Simulation summary

Compound & Symmetry & Case & Functional & Remark & Result \\
\hline
InGaAlSb3 & Imm2 & (010) surface, 4.4 Å film & PBEsol & - & surface formation energy 0.45 J/m^2 \\
ScNb$_2$VB$_4$ & Amm2, orthorhombic & (010) face, film 8.3 angstroms in thickness & RPBE & - & work function 3.22 eV \\
nevskite (BiSe) & - & neutral C interstitial defect, 36 atoms per supercell & HSE06 & - & total magnetization of the cell 1.984 μ_B; largest on-site spin moment 0.392 μ_B \\
SnCd$_2$Te$_3$ & I4/mmm, tetragonal & (100) face, film 8.8 angstroms in thickness & PBE & - & valence band maximum below the vacuum level 4.78 eV \\
CsCNS & Pnma, orthorhombic & (100) face, film 12.3 angstroms in thickness & r²SCAN+D3(BJ)-ATM & - & valence band maximum below the vacuum level 5.78 eV \\
Sn2S3Se & Cm & - & r2SCAN & - & calculated E$_{gap}$ 1.26 eV \\
LuYPCl & R3m, rhombohedral & - & PET-OMAD-S (machine-learned potential) & doubtful: it relaxed to a cell whose proportions differ from the given one's by over 8% & E$_f$ -1.50 eV atom⁻¹ \\
W$_2$MoN$_3$ & P$\bar{6}$m2, hexagonal & (11$\bar{2}$0) face, film 8.5 angstroms in thickness & PBE & - & D(E) averaged from about 0.2 eV below to about 0.2 eV above E$_F$ 0.512 states/eV per atom \\
SrInAs & P3m1 & - & PBEsol & - & E$_f$ -0.69 eV atom⁻¹ \\
SnGeSe$_2$ & P2$_1$/m, monoclinic & - & rev-vdW-DF2 & - & volume per atom 25.6 Å^3/atom \\
ScCu$_2$GaO$_4$ & P$\bar{3}$m1, trigonal & neutral Cu-site vacancy, 32 atoms per supercell & PBE & - & average outward displacement of the defect's nearest neighbors 0.088 Å; maximum host-atom displacement 0.103 Å \\
Zr$_3$TiSe$_8$ & Pmm2, orthorhombic & two-dimensional crystal, 1-layer-thick film & HSE03 & doubtful & valence band maximum below the vacuum level 6.12 eV \\
NiCoO2 & R-3m & (11-20) surface, 5.6 Å film & PBE & - & calculated E$_{gap}$ 0.00 eV \\
GeSi$_{15}$ & Amm2, orthorhombic & P incorporated on the Si sublattice (site 10 of 11), 1 in every 30 substituted & PET-OMAD-S (machine-learned potential) & - & ΔE$_{sub}$ 0.15 eV \\
Pt$_4$Pd$_2$Si$_3$ & Amm2, orthorhombic & - & AM05 & - & volume per atom 14.0 Å^3/atom \\
SrIn$_2$P$_2$ & P6$_3$/mmc, hexagonal & neutral P-site vacancy, 30 atoms per supercell & PBE & - & average outward displacement of the defect's nearest neighbors -0.271 Å; maximum host-atom displacement 0.273 Å \\
Ta$_3$NbS$_8$ & C2/m, monoclinic & neutral Ta-site vacancy (site 2 of 2), vs. pure elements, 24 atoms/cell & PBE+D3(BJ) & - & ΔE$_f$ 5.11 eV \\
BiAs & - & slab cut parallel to the (100) plane, thickness ≈ 11 Å, Sb substituted for the outermost As & PBE & - & calculated E$_{gap}$ 0.00 eV \\
Ga6As3PSb2 & P1 & - & r²SCAN+D3(BJ) & doubtful: it includes the strain energy of another functional's geometry & E$_f$ -0.35 eV atom⁻¹ \\
MgTiO$_3$ & C2/m, monoclinic & neutral O-site vacancy (5-fold site), vs. pure elements, 30 atoms/cell & BLYP & doubtful: it includes the strain energy of another functional's geometry & ΔE$_f$ 6.24 eV \\
FePdAs$_2$Se$_2$ & P2$_1$, monoclinic & - & PBEsol & doubtful: the gap is so narrow that the bands may be inverted & hole eff. mass (directional harmonic avg.) 0.595 m_e \\
IrCo2Ni & - & (100) film, about 10 Å thick ({100} on the underlying tetragonal axes), with Pt for the outermost Co & r2SCAN & - & D(E) averaged from about 0.2 eV below to about 0.2 eV above E$_F$ 0.932 states/eV per atom; degree of spin polarisation around E$_F$ -47.94 %; largest on-site spin moment 2.108 μ_B \\
Al3P2As & Imm2 & - & HSE06@PBE & - & calculated E$_{gap}$ 2.19 eV \\
PtMoSe$_3$Te & P3m1, trigonal & - & r²SCAN+rVV10 & - & D(E) averaged from about 0.4 eV below to about 0.4 eV above E$_F$ 0.435 states/eV per atom \\
spinel Lu$_2$CdSe$_4$ & - & neutral Cd antisite on the Lu site, vs. pure elements, 28 atoms/cell & PBE & doubtful: it includes the strain energy of another functional's geometry & ΔE$_f$ 4.39 eV \\
NbWSe$_4$ & P$\bar{6}$m2, hexagonal & neutral Se-site vacancy (next to 3 Nb), 24 atoms per supercell & GFN1-xTB (tight binding) & - & D(E) averaged from about 0.4 eV below to about 0.4 eV above E$_F$ 0.600 states/eV per atom \\
ilmenite NiTiO$_3$ & - & (0001) face, film 9.0 angstroms in thickness & PBEsol & - & surface formation energy 1.13 J/m^2 \\
WCrS$_2$Se$_2$ & P3m1, trigonal & Sb incorporated on the S sublattice (next to 3 Cr), -2% biaxial strain in the (0001) plane, 1/8 doping & HSE06 & doubtful: the step to a band edge, which was taken from another method's bands, may not hold here & calculated E$_{LUMO}$ − E$_{HOMO}$ 0.000 eV \\
ScZnInO4 & R3m & neutral Zn-on-In antisite, 28-atom cell & r2SCAN & - & total magnetization of the cell 0.995 μ_B; largest on-site spin moment 0.118 μ_B \\
SnSi2CGe2 & P3m1 & (11-20) surface, 7.6 Å film & PBEsol+D3(BJ) & doubtful: it includes the strain energy of another functional's geometry & surface formation energy 1.40 J/m^2 \\
GaAl$_3$P$_3$As & R3m, rhombohedral & neutral P-site vacancy (next to 1 Al and 3 Ga), vs. pure elements, 32 atoms/cell & PET-OMat-S (machine-learned potential) & - & ΔE$_f$ 3.22 eV \\
wurtzite BP & - & (10$\bar{1}$0) face, film 5.5 angstroms in thickness & LDA & - & CBM depth below vacuum 4.76 eV \\